First-principles data

## BiSbTe3 (No. 10), substitutional Ni impurity at the Bi site (Ni_Bi), an ordered alloy
DFT-HSE06 results
remark: a further charge may be stable; this method missed its lab check
highest stable defect charge state: 0.00 e

## InAlP2 (P-4m2), Mn on Al's site
r²SCAN with HSE06 band edges results
remark: this method missed its lab check
highest stable defect charge state: 1 e
lowest thermodynamically stable charge state: -1 e

## rhombohedral BaTiO3, P at an interstitial site (P_i)
DFT-HSE06 results
remark: a lower state may be missing; this method missed its lab check
highest stable defect charge state: 5 e
lowest thermodynamically stable charge state: -1 e

## fluorite CaF2, substitutional Re impurity at the Ca site (Re_Ca)
DFT-HSE06 results
remark: a further charge may be stable; the carriers may be the host's own; a charge may not be stable
highest stable defect charge state: 4 e

## InAl3P4 (No. 215), substitutional Sb impurity at the Al site (Sb_Al), an ordered alloy
r²SCAN with HSE06 band edges results
highest stable defect charge state: 2 e

## rock-salt PbSe (No. 225), substitutional Cu impurity at the Pb site (Cu_Pb)
r²SCAN+rVV10 with HSE06 band edges results
remark: this method missed its lab check
highest stable defect charge state: 0.00 e
lowest thermodynamically stable charge state: -1 e

## rutile SnO2, substitutional Sr impurity at the Sn site (Sr_Sn)
DFT-HSE06 results
remark: a charge may not be stable
highest stable defect charge state: 2 e

## alpha-Bi2Se3, substitutional Re impurity at the Bi site (Re_Bi)
DFT-HSE06 results
remark: a further charge may be stable; this method missed its lab check
highest stable defect charge state: 1 e
lowest thermodynamically stable charge state: 0.00 e

## wurtzite InN (P63mc), Bi on In's site
r²SCAN with HSE06 band edges results
remark: a further charge may be stable; this method missed its lab check
highest stable defect charge state: 2 e
lowest thermodynamically stable charge state: 1 e

## rhombohedral perovskite LaAlO3, Fe at an interstitial site (Fe_i)
r²SCAN with HSE06 band edges results
remark: a lower state may be missing
highest stable defect charge state: 3 e
lowest thermodynamically stable charge state: 0.00 e

## Ga7AlAs8 (No. 216), substitutional O impurity at the As site (O_As), an ordered alloy, on the 16e site with 1 Al + 3 Ga neighbours at a mean 2.45 Å
DD-RSH-CAM results
remark: a further charge may be stable; this method missed its lab check
highest stable defect charge state: 1 e
lowest thermodynamically stable charge state: -1 e

## Al4Sb3As (P-43m), interstitial Cr, an ordered alloy
DD-RSH-CAM results
remark: a lower state may be missing; a charge may not be stable; a further charge may be stable; this method missed its lab check
highest stable defect charge state: 2 e

## Aurivillius-phase SrBi2Ta2O9 (No. 36), substitutional Na impurity at the Sr site (Na_Sr)
r²SCAN with HSE06 band edges results
remark: this method missed its lab check
highest stable defect charge state: 1 e
lowest thermodynamically stable charge state: -1 e

## cubic perovskite SrTiO3, substitutional Rh impurity at the Sr site (Rh_Sr)
DFT-HSE06 results
remark: a charge may not be stable; a further charge may be stable
highest stable defect charge state: 3 e

## Cu2O (No. 224), substitutional Pb impurity at the Cu site (Pb_Cu)
r²SCAN with HSE06 band edges results
highest stable defect charge state: 1 e
lowest thermodynamically stable charge state: -1 e

## m-ZrO2, substitutional Y impurity at the Zr site (Y_Zr)
DD-RSH-CAM results
remark: this method missed its lab check
highest stable defect charge state: 1 e
lowest thermodynamically stable charge state: -1 e

## hawleyite (CdS), substitutional I impurity at the S site (I_S)
DFT-HSE06 results
remark: a further charge may be stable; this method missed its lab check
highest stable defect charge state: 1 e
lowest thermodynamically stable charge state: 0.00 e

## zircon-type ZrSiO4, substitutional Ba impurity at the Zr site (Ba_Zr)
r²SCAN with HSE06 band edges results
remark: a further charge may be stable
highest stable defect charge state: 0.00 e
lowest thermodynamically stable charge state: -2 e

## Zn2SnO4 (P4122), Na on Zn's site, on the 4a site with 6 O neighbours at a mean 2.12 Å
DFT-HSE06 results
remark: a lower state may be missing; the carriers may be the host's own; a charge may not be stable; a further charge may be stable; not checked against measurements
highest stable defect charge state: 1 e

## Mg3CdTe4 (No. 215), substitutional C impurity at the Cd site (C_Cd), an ordered alloy
r²SCAN+rVV10 with HSE06 band edges results
remark: a further charge may be stable
highest stable defect charge state: 2 e
lowest thermodynamically stable charge state: -2 e

## zinc-blende ZnSe (F-43m), Pb on Zn's site
DFT-HSE06 results
remark: a further charge may be stable
highest stable defect charge state: 2 e
lowest thermodynamically stable charge state: 0.00 e

## YAl3N4 (Cm), Pt on Al's site, an ordered alloy, on the 2a site with 4 N neighbours at a mean 1.95 Å
DD-RSH-CAM results
remark: a further charge may be stable
highest stable defect charge state: 3 e
lowest thermodynamically stable charge state: -3 e

## Ge4Se3S (No. 2), Ti at an interstitial site (Ti_i), an ordered alloy
r²SCAN+rVV10 with HSE06 band edges results
remark: a lower state may be missing; a charge may not be stable; a further charge may be stable
highest stable defect charge state: 4 e
lowest thermodynamically stable charge state: -2 e

## GaAlSb2 (P-4m2), Ni on Ga's site, an ordered alloy
r²SCAN+rVV10 with HSE06 band edges results
remark: this method missed its lab check
highest stable defect charge state: 0.00 e